CrFeB (Ima2) / r2SCAN + spin-orbit coupling / Cr orbital moment for magnetization along the b axis -0.003 μ_B / orbital magnetic moment of chromium with spins along c -0.001 μ_B / orbital magnetic moment of iron with spins along c 0.036 μ_B
Ir₂Ge₃ (R3̄c) / r2SCAN / ħω of the lowest plasmon 18.81 eV / energy width ΔE of the hyperbolic window 0.00 eV
Cr(BF₄)₂ (C2/c), calculated at 300 K / r2SCAN+U / lattice part of the thermal conductivity along c 1.1 W/m-K
C₆H₄Cu₂N₄S₂ (P2₁/c) / HSE06 + spin-orbit coupling / undoped conductivity σ divided by scattering time τ at 900 K 3.5e-05 ×10¹⁸ per Ω m s
CrRh₂Ir (Ama2) / r2SCAN / Ir-site V_zz 2.97 ×10²¹ V/m² / electric field gradient asymmetry η at the iridium nucleus 0.74 / modulus of the iridium nuclear quadrupole coupling e²Qq/h 58.5 MHz / highest-frequency Ir NQR line 31.8 MHz
AgAu₄Zn₃ (I4/mmm), 197Au Mössbauer spectrum / r2SCAN / Au Mössbauer ΔE_Q 0.75 mm/s / Au-site V_zz 6.21 ×10²¹ V/m² / electric field gradient asymmetry η at the gold nucleus 0.93
CsAuPuTe₃ (P2₁/m), 197Au Mössbauer spectrum / r2SCAN+rVV10 / Au Mössbauer ΔE_Q 0.92 mm/s / Au-site V_zz 7.94 ×10²¹ V/m² / electric field gradient asymmetry η at the gold nucleus 0.78
Li₂MnHfS₄ (P2/m) / r2SCAN + spin-orbit coupling / Mn orbital moment for magnetization along [1 0 0.15] 0.003 μ_B / Mn orbital moment for magnetization along [0.18 0 1] 0.006 μ_B
211 MAX phase Ti₂AlC, V_Ti[0], Ti-rich conditions / r2SCAN (remark: ends as Al on Ti's site beside a vacancy of Al) / ΔM_tot 0.0 μ_B
monolayer PbI₂ stacked on monolayer BiTeCl / r2SCAN+rVV10 with HSE06 band edges / conduction-band offset (PbI₂ minus BiTeCl) 1.530 eV
rock-salt magnesium oxide, Hf_Mg / r2SCAN with HSE06 band edges / (+2/+1) defect level above the top of the valence band 5.59 eV / (+2/+1) defect level below the bottom of the conduction band 0.95 eV / (+1/0) defect level above the top of the valence band 6.35 eV / (+1/0) defect level below the bottom of the conduction band 0.19 eV
Cs2HgBr4 (P21/c) / r2SCAN+rVV10 / Hg-site V_zz -6.82 ×10²¹ V/m² / electric field gradient asymmetry η at the mercury nucleus 0.29 / modulus of the mercury nuclear quadrupole coupling e²Qq/h 63.8 MHz / highest-frequency Hg NQR line 32.4 MHz
Ti₃Mn₂Au (P4/mmm) / r2SCAN + spin-orbit coupling / orbital magnetic moment of manganese with spins along c 0.009 μ_B / orbital moment μ_L of Mn for spins parallel to the a axis 0.012 μ_B
film of R3m BaTiO₃(112̄0) on R3̄m RbNdO₂(101̄4) / r2SCAN+rVV10 / interface dipole 1.47 eV
Ba₂HfTiO₆ (P4mm), Hᵢ, at the defect's most favorable μ limit / r2SCAN with HSE06 band edges (remark: further charges may be stable) / defect formation energy at mid-gap 0.46 eV
Y₃RhIr₂Zn₂Sn (Amm2), 193Ir Mössbauer spectrum / r2SCAN / Ir Mössbauer ΔE_Q 4.27 mm/s / Ir-site V_zz 27.1 ×10²¹ V/m² / electric field gradient asymmetry η at the iridium nucleus 0.37
BaGa₂Se₄ (Cccm), electrons / HSE06 + spin-orbit coupling / (S²σ/τ)_max at T = 900 K subject to abs(S) ≥ 100 μV/K 21 ×10¹⁰ W/(m K² s)
AgAuF6 (P312) / r2SCAN / 298 K rms displacement ⟨u_c²⟩^(1/2) of silver atoms 0.096 Å / root-mean-square displacement of silver perpendicular to the c axis at 298 K 0.119 Å / 298 K rms displacement ⟨u_c²⟩^(1/2) of gold atoms 0.100 Å / root-mean-square displacement of gold perpendicular to the c axis at 298 K 0.113 Å / 298 K rms displacement ⟨u_c²⟩^(1/2) of fluorine atoms 0.158 Å / root-mean-square displacement of fluorine perpendicular to the c axis at 298 K 0.164 Å
KTl₂OsBr₈ (P2/m), 189Os Mössbauer spectrum / r2SCAN+rVV10 / quadrupole coupling eQV_zz at the Os site -13.08 mm/s / Os-site V_zz -18.4 ×10²¹ V/m² / electric field gradient asymmetry η at the osmium nucleus 0.08
La₂IrPd₃Al₄ (P4̄m2), 193Ir Mössbauer spectrum / r2SCAN / Ir Mössbauer ΔE_Q 1.08 mm/s / Ir-site V_zz 7.03 ×10²¹ V/m² / electric field gradient asymmetry η at the iridium nucleus 0.00
Sr3Pt8Au (R3m) / r2SCAN / Au-site V_zz -2.05 ×10²¹ V/m² / electric field gradient asymmetry η at the gold nucleus 0.00 / modulus of the gold nuclear quadrupole coupling e²Qq/h 27.1 MHz / highest-frequency Au NQR line 13.6 MHz
Ca₂Ir₂Si₂B (C2/m) / r2SCAN / Ir-site V_zz 6.30 ×10²¹ V/m² / electric field gradient asymmetry η at the iridium nucleus 0.95
WMoSe₄ (Cmm2), Moᵢ / r2SCAN+rVV10 with HSE06 band edges (remark: further charges may be stable) / (+2/+1) defect level above the top of the valence band 0.44 eV / (+2/+1) defect level below the bottom of the conduction band 1.05 eV
Lu₂Au₂In (P4/mbm) / r2SCAN / modulus of the gold nuclear quadrupole coupling e²Qq/h 219 MHz / highest-frequency Au NQR line 126 MHz